First-principles data

orthorhombic HfZrTaWSi$_{2}$ (Pmn2$_{1}$)
functional: MACE-MPA-0 (machine-learned potential)
V/N: 17 Å^3/atom

monoclinic Cd$_{4}$ZnS$_{3}$Se$_{2}$ (Cm)
functional: r²SCAN
computed band gap E$_{g}$: 1.3 eV

trigonal Ca$_{9}$Bi$_{3}$N$_{2}$ (P$\bar{3}$m1), neutral C interstitial defect, 28-atom cell
functional: r²SCAN
maximum host-atom displacement: 0.130 Å

tetragonal Ti$_{3}$Ta$_{2}$NbRu$_{6}$ (I4/mmm), neutral Ru vacancy defect (next to 2 Nb, 2 Ta and 4 Ti), 24-atom cell
functional: r2SCAN-L
density of states N(E) averaged over approximately E$_{F}$ ± 0.4 eV: 0.744 states/eV per atom

YScIrZn (F-43m), (110) surface, 4.7 Å film
functional: r²SCAN
average nearest-neighbor distance: 2.652 Å
extent of the slab's atomic coordinates along the surface normal: 2.995 Å
shortest interatomic distance: 2.564 Å

monoclinic ZrSnS$_{4}$ (C2/c)
functional: LDA
lowest zone-centre optic mode frequency (negative when imaginary): 37.80 cm⁻¹

hexagonal VMoIr$_{6}$ (P$\bar{6}$m2)
functional: HSE06
density of states N(E) averaged over approximately E$_{F}$ ± 0.4 eV: 0.406 states/eV per atom

monoclinic SiS$_{2}$ (P2$_{1}$/c), Bi-for-Si substitution, 1 in 12
functional: HSE06+D3(BJ)
computed widest band gap in the vicinity of the Fermi level: 2.338 eV
computed HOMO-LUMO energy gap ΔE$_{HL}$: 0.998 eV
total magnetization of the cell: 1 Bohr magnetons
largest on-site spin moment: 0.226 Bohr magnetons

SrCO3 (Ama2), (110) surface, 5.4 Å film
functional: HSE06
valence band maximum below the vacuum level: 6.9 eV

tetragonal MgLaPt (P4/nmm), (100) surface, 8.4 Å film
functional: TM
E$_{vac}$ − E$_{F}$: 3.2 eV

orthorhombic HfTiTe$_{4}$ (Imma)
functional: r²SCAN
V/N: 30 Å^3/atom

MnPd14Ga (P4/mmm), neutral H interstitial, 32-atom cell, from the pure elements
functional: r2SCAN+rVV10
remark: doubtful: it includes the strain energy of another functional's geometry
E$_{f}$: -0.2 eV

tetragonal ScPd$_{7}$Ga$_{2}$ (I4/mmm), (100) surface, 4.0 Å film
functional: HSE06
computed band gap E$_{g}$: 0.0 eV

AuBi, film, in (110) orientation,, about 10 Å thick
functional: HSE06
density of states N(E) averaged over approximately E$_{F}$ ± 0.2 eV: 0.518 states/eV per atom

tetragonal Sc$_{2}$Zn$_{2}$Sn (P4/mbm), (100) surface, 6.8 Å film
functional: HSE06
remark: doubtful: it includes the strain energy of another functional's geometry
surface energy: 1.2 J/m2

hexagonal Ta$_{2}$WN$_{3}$ (P$\bar{6}$m2), (11$\bar{2}$0) surface, 7.3 Å film
functional: PBEsol
density of states N(E) averaged over approximately E$_{F}$ ± 0.2 eV: 0.400 states/eV per atom